{"formula": "TiPtGa", "sg": "P63/mmc", "xc": "r2SCAN", "remark": "without LO-TO splitting", "top optical phonon [cm⁻¹]": 271}
{"formula": "Ba3YSb3", "sg": "C2/c", "xc": "r2SCAN+rVV10", "remark": "without LO-TO splitting", "top optical phonon [cm⁻¹]": 162}